First-principles data

Task: estimate the HISS result for a sheet of CrSCl (space group P3m1) (1 layer).
Answer: theoretical band gap 3.78 eV

Task: estimate the HSE result for the (010) surface of CuSnBiSe3 (space group P21/m) (8.1 Å film).
Answer: theoretical band gap 1.19 eV

Q: What does HSE03 give for Ta₃Ge₂ (100) (space group P4/mbm, #127) (t_film = 3.4 Å)?
A: The theoretical band gap is 0.00 eV.

Q: What does r²SCAN give for AuAg₄Al (100) (space group Cmmm, #65) (t_film = 7.8 Å)?
A: The theoretical band gap is 0.00 eV.